Within r²SCAN+SOC, MnRhAs2 (space group Pmn21, #31) is found to have an orbital moments (spins along a, Mn) of 0.015 μB and an orbital moments (spins along c, Mn) of 0.018 μB.